Computed values

TiAl (P4/mmm), L10 structure, in shear on (001) along [110], other stresses relaxed / r²SCAN (remark: run without spin, though a magnetic state lies lower at the highest stress; past the first instability in r2SCAN) / stiffness of the softest long-wavelength acoustic wave (at 21% shear strain): -0.4 GPa
tantalum trialuminide (TaAl3) (I4/mmm, no. 139), D0₂₂, shear on (001) along [010] at 8 GPa confining pressure, other stresses relaxed, stress and strain zeroed at the hydrostatic state / r²SCAN (remark: past the first instability in r2SCAN) / stiffness of the softest long-wavelength acoustic wave (at 24.5% shear strain): 12.2 GPa